Computed values

Q: What does r²SCAN+rVV10 give for Fe(C₄H₄N₈)(SCN)₂·2H₂O in P1̄, #2?
A: The energy above hull is 336 meV/atom, the cohesive energy is 4.52 eV/atom and the density is 1.95 g/cm³.

Q: What does HSE06 + SOC give for CaSb₂Te₄ in R3̄m, #166?
A: The undoped Seebeck coefficient (300 K) is -293 μV/K, the undoped Seebeck coefficient (600 K) is -166 μV/K and the undoped Seebeck coefficient (900 K) is -116 μV/K.

Task: estimate the r²SCAN+rVV10 result for SrCaZnBi₂ in Cmc2₁, #36 (at 600 K).
Answer: frequency below which heat is carried in 100 nm grains (50%) 38 cm-1 and frequency below which heat is carried in 100 nm grains (90%) 145 cm-1

Task: estimate the DFT (r2SCAN) result for Pb₂TmSbO₆ in R3̄, #148.
Answer: electron Frohlich coupling 2.10, electron polaron binding 100 meV, electron polaron mass 0.63 m_e, hole Frohlich coupling 3.56, hole polaron binding 174 meV and hole polaron mass 3.2 m_e

Q: What does r²SCAN + SOC give for Hf₂Pd₂InBi in I4̄2d, #122 (remark: The undoped crystal's own electrons and holes change the coefficient by 10 μV/K or more up to 10¹⁹ per cm³ at 600 K and up to 10²⁰ at 900 K, and the second set's often at heavier doping and lower temperature too. Those values, of which some even have their sign reversed, hang on the gap, and on giving electrons and holes the same relaxation time. HSE06 gives these bands a gap of 0.46 eV)?
A: The undoped conductivity over relaxation time (300 K) is 0.0024 ×10¹⁸ per Ω m s, the undoped conductivity over relaxation time (600 K) is 0.29 ×10¹⁸ per Ω m s and the undoped conductivity over relaxation time (900 K) is 1.8 ×10¹⁸ per Ω m s.

Task: estimate the r²SCAN + SOC result for holes in olivine-type Mg2SiS4 in Pnma.
Answer: Seebeck coefficient at 900 K (doping 1e+18 per cm³) 706 μV/K, Seebeck coefficient at 900 K (doping 1e+19 per cm³) 508 μV/K, Seebeck coefficient at 900 K (doping 1e+20 per cm³) 315 μV/K and Seebeck coefficient at 900 K (doping 1e+21 per cm³) 157 μV/K

Q: What does HSE06 + SOC give for hole carriers in Ba₃P₂S₈ (barium orthothiophosphate) in P3̄m1, #164?
A: The Seebeck coefficient at 300 K (doping 1e+18 per cm³) is 518 μV/K, the Seebeck coefficient at 300 K (doping 1e+19 per cm³) is 319 μV/K, the Seebeck coefficient at 300 K (doping 1e+20 per cm³) is 125 μV/K and the Seebeck coefficient at 300 K (doping 1e+21 per cm³) is 61 μV/K.

Task: estimate the r²SCAN + SOC result for hole carriers in HfZrON₂ in I4mm, #107.
Answer: Seebeck coefficient at 600 K (doping 1e+18 per cm³) 743 μV/K, Seebeck coefficient at 600 K (doping 1e+19 per cm³) 545 μV/K, Seebeck coefficient at 600 K (doping 1e+20 per cm³) 347 μV/K and Seebeck coefficient at 600 K (doping 1e+21 per cm³) 151 μV/K

Q: What does PBEsol + SOC give for LaIrGe in I4₁md, #109?
A: The phonon energy below which half of the resistivity at 77 K lies is 7.7 meV.

Task: estimate the DFT (r2SCAN) result for orthorhombic antiperovskite Ca₃AsN.
Answer: band gap's slope at 300 K 0.02 meV/K, band gap's zero point shift -78 meV, band gap's shift at 300 K -62 meV, band gap's change from 0 to 300 K 16 meV and mean electronic permittivity 7.40

Q: What does r²SCAN + SOC give for conduction electrons in Pb₂(SeO₄)F₂ in C2/c, #15?
A: The highest power factor over relaxation time (with a coefficient of at least 100 microvolt per K, 300 K) is 13 ×10¹⁰ W/(m K² s).

Q: What does r²SCAN+rVV10 give for (H₃O)₂ZrF₆ in C2/c, #15?
A: The isochoric specific heat at 298 K is 0.869 J/(g K).